Calculated properties

HfO2(-111) (monoclinic, fluorinated surface, 18.3 F/nm²), reaction Hf* + 4 F* + 4 SiCl4(g) → Hf vacancy + HfCl4(g) + 4 SiFCl3(g) at a top Hf atom (originally bonded to already come out onto the surface, 6.3 Å from its site, and has 6 F), for a reconstructed variant of the surface, lateral cell area 1.31 nm² by rev-vdW-DF2//r2SCAN+rVV10 (remark: r2SCAN+rVV10 missed its lab check on which materials etch; the surface has many rebuilt forms, and lower ones may exist; the surface is metastable, as it has a lower form) → overall reaction energy per removed atom 1.17 eV
fluorinated monoclinic HfO2(-111), with 18.3 F per nm², reaction Hf* + 4 F* + Ga(NMe2)3(g) → Hf vacancy + HfF3(NMe2)(g) + GaF(NMe2)2(g) at a top Hf atom (originally bonded to already come out onto the surface, 6.3 Å from its site, and has 6 F), in a rebuilt form of the surface, 1.31 nm² cell by rev-vdW-DF2//r2SCAN+rVV10 (remark: r2SCAN+rVV10 missed its lab check on which materials etch; the surface has many rebuilt forms, and lower ones may exist; the surface is metastable, as it has a lower form) → overall reaction energy per removed atom 2.61 eV
(0001) facet of LaF3, reaction La* + 3 F* + 2 SiCl4(g) → La vacancy + LaFCl2(g) + 2 SiFCl3(g) at a top La atom (originally bonded to 9 F), 1.33 nm^2 surface supercell by HSE06-D3(BJ)//r2SCAN+rVV10 (remark: r2SCAN+rVV10 missed its lab check on which materials etch) → overall reaction energy per removed atom 4.93 eV
InF3(01-12), reaction In* + 3 F* + H(Me2amd)(g) → In vacancy + InF2(Me2amd)(g) + HF(g) (Me2amd = N,N'-dimethylacetamidinate) at a top In atom (originally bonded to 6 F), 1.17 nm² cell by RPBE//r2SCAN+rVV10 (remark: r2SCAN+rVV10 missed its lab check on which materials etch) → overall reaction energy per removed atom 2.82 eV
GaF3(01-12) surface at a six-coordinate site, reaction Ga* + 3 F* + HCl(g) → Ga vacancy + GaF2Cl(g) + HF(g) at a top Ga atom (originally bonded to 6 F), 2.01 nm^2 surface supercell by RPBE//r2SCAN+rVV10 (remark: r2SCAN+rVV10 missed its lab check on which materials etch) → overall reaction energy per removed atom 1.66 eV
bulk crystalline SnF4 [I4/mmm], etch reaction SnF4(s) + 3 Hhfac(g) → SnF(hfac)3(g) + 3 HF(g) by RPBE//r2SCAN+rVV10 (remark: only r2SCAN+rVV10 has a lab check's verdict) → overall reaction energy per removed atom 1.04 eV
fluorinated anatase TiO2(101) with an F coverage of 10.3 nm⁻², reaction Ti* + 4 F* + 4 CH4(g) → Ti vacancy + Ti(CH3)4(g) + 4 HF(g) at a top Ti atom (originally bonded to 4 O and 2 F), 1.16 nm^2 surface supercell by rev-vdW-DF2//r2SCAN+rVV10 (remark: r2SCAN+rVV10 missed its lab check on which materials etch) → overall reaction energy per removed atom 12.09 eV
β-ZrF4(100) with one added ZrF4 unit, reaction Zr* + 4 F* + 4 HCl(g) → ZrCl4(g) + 4 HF(g) at the added Zr atom (originally bonded to 6 F), 1.54 nm² cell by rev-vdW-DF2//r2SCAN+rVV10 (remark: r2SCAN+rVV10 missed its lab check on which materials etch) → overall reaction energy per removed atom 2.22 eV